Simulation summary

Mg2NiPdGa4 intermetallic [No. 38] was studied in r²SCAN, where its ω_p equals 5.77 eV, its r.m.s. Fermi speed equals 7.97 ×10⁵ m/s, its ρ_0 × λ equals 12.5 ×10⁻¹⁶ Ω m², its lowest Drude plasma frequency equals 4.58 eV, its highest plasma frequency ω_p in any direction equals 6.55 eV and its product of bulk resistivity and mean free path (ρ_0λ) along the optimal axis equals 9.94 ×10⁻¹⁶ Ω m².
Within r²SCAN, Ru5GaGe4 (ruthenium gallium germanide) [No. 123] is found to have a reflectance trough wavelength of 720 nm and a dip reflectance of 41 %.
BaEuMgBi2 [Cmc21] was studied in r2SCAN+rVV10, where its Mg–Bi nearest-neighbor distance equals 2.92 Å, its Eu–Bi nearest-neighbor distance equals 3.30 Å and its Ba–Bi nearest-neighbor distance equals 3.56 Å.
Within r²SCAN, PrRu3B2 (praseodymium ruthenium boride) [No. 191] is found to have a reflectance trough wavelength of 520 nm and a dip reflectance of 42 %.